crystal; space group; functional; formation energy from the elements [eV atom⁻¹]
Rb2CaCdF6; Fm-3m, #225; r2SCAN+D3(BJ); -3.25
Y6Cd2AlIn3; I4mm, #107; r²SCAN; -0.53
Ra2BaSr3Se6; Cm, #8; HSE; -2.20
Al3NPAs; P3m1, #156; WC; -0.50